First-principles data

LaBiCu2O2Se2 (space group P4mm) | DFT-r2SCAN | shortest Bi–O bond length: 2.31 Å | shortest La–O bond length: 2.40 Å | shortest Cu–Se bond length: 2.47 Å
tetragonal AuSn3Se2 (space group I4/mmm) | r2SCAN+rVV10 | shortest Au–Sn bond length: 2.79 Å | shortest Sn–Se bond length: 2.92 Å
rhombohedral ScAu2Zn2Ga2 (space group R-3m) | DFT-r2SCAN | shortest Au–Ga bond length: 2.57 Å | shortest Au–Zn bond length: 2.61 Å | shortest Sc–Ga bond length: 2.87 Å
trigonal EuMgCdP2 (space group P3m1) | DFT-r2SCAN | shortest Cd–P bond length: 2.61 Å | shortest Mg–P bond length: 2.61 Å | shortest Eu–P bond length: 3.04 Å
monoclinic Rb3Pm2HoTe6 (space group C2/m) | r2SCAN+rVV10 | shortest Ho–Te bond length: 3.09 Å | shortest Pm–Te bond length: 3.16 Å | shortest Rb–Te bond length: 3.60 Å
Eu2YbCoC4 (space group C2/m) | DFT-r2SCAN | minimum C–C interatomic distance: 1.31 Å | shortest Co–C bond length: 1.82 Å | shortest Eu–C bond length: 2.60 Å | shortest Yb–C bond length: 2.65 Å
hexagonal Hf3Ni2Zn3 (space group P-62m) | DFT-r2SCAN | shortest Hf–Ni bond length: 2.62 Å | shortest Ni–Zn bond length: 2.64 Å
tetragonal CaBe2Ge2 (space group P4/nmm) | DFT-r2SCAN | shortest Be–Ge bond length: 2.29 Å | shortest Ca–Ge bond length: 3.05 Å
orthorhombic PrFe2Ga8 (space group Pbam) | DFT-r2SCAN | shortest Fe–Ga bond length: 2.33 Å | minimum Ga–Ga interatomic distance: 2.63 Å | shortest Pr–Ga bond length: 3.11 Å
monoclinic NiAu2GaO6 (space group C2/c) | r2SCAN+U | shortest Ni–O bond length: 1.86 Å | shortest Au–O bond length: 1.97 Å | shortest Ga–O bond length: 1.97 Å
Ag2CdIn2 (space group C2/m) | DFT-r2SCAN | shortest Ag–In bond length: 2.79 Å | shortest Ag–Cd bond length: 2.86 Å
TiIrGa (space group P-62m) | DFT-r2SCAN | shortest Ir–Ga bond length: 2.56 Å | shortest Ti–Ir bond length: 2.71 Å
tetragonal C20H36BrCuN4 (space group I-4m2) | r2SCAN+rVV10 | shortest H–C bond length: 1.09 Å | shortest N–C bond length: 1.16 Å | shortest Cu–C bond length: 1.91 Å | shortest H–Br bond length: 2.82 Å
monoclinic NiMn4O8 (space group C2/m) | r2SCAN+U | shortest Mn–O bond length: 1.90 Å | shortest Ni–O bond length: 1.98 Å
tetragonal Cs3Cr2Cl7 (space group I4/mmm) | r2SCAN+U+rVV10 | shortest Cr–Cl bond length: 2.46 Å | shortest Cs–Cl bond length: 3.47 Å
tetragonal BaPd2SnP (space group P4/nmm) | DFT-r2SCAN | shortest Pd–P bond length: 2.48 Å | shortest Pd–Sn bond length: 2.78 Å | shortest Ba–Pd bond length: 3.32 Å
NaLiFe(PO4)F (space group Pnma) | r2SCAN+U | shortest P–O bond length: 1.51 Å | shortest Li–F bond length: 1.82 Å | shortest Li–O bond length: 1.98 Å | shortest Fe–O bond length: 2.04 Å | shortest Na–O bond length: 2.24 Å
monoclinic LiY5S6 (space group C2/m) | DFT-r2SCAN | shortest Li–S bond length: 2.68 Å | shortest Y–S bond length: 2.74 Å
Rb2PuF6 (space group P-3m1) | DFT-r2SCAN | shortest Pu–F bond length: 2.16 Å | shortest Rb–F bond length: 2.87 Å
orthorhombic Sr6Pd2Pt (space group Pnnm) | DFT-r2SCAN | shortest Sr–Pt bond length: 2.98 Å | shortest Sr–Pd bond length: 3.03 Å
La2Au4GeBi (space group P-3m1) | DFT-r2SCAN | shortest Au–Ge bond length: 2.88 Å | minimum Au–Au interatomic distance: 2.92 Å | shortest Au–Bi bond length: 2.98 Å | shortest La–Au bond length: 3.08 Å
orthorhombic Ca3Zn3Al2 (space group Pnma) | DFT-r2SCAN | shortest Zn–Al bond length: 2.50 Å | shortest Ca–Zn bond length: 3.05 Å
orthorhombic BaSrPt10 (space group Pmmm) | DFT-r2SCAN | minimum Pt–Pt interatomic distance: 2.67 Å | shortest Sr–Pt bond length: 3.15 Å | shortest Ba–Pt bond length: 3.20 Å
orthorhombic BiIn2TaO8 (space group Cmmm) | DFT-r2SCAN | shortest Ta–O bond length: 1.96 Å | shortest Bi–O bond length: 2.04 Å | shortest In–O bond length: 2.13 Å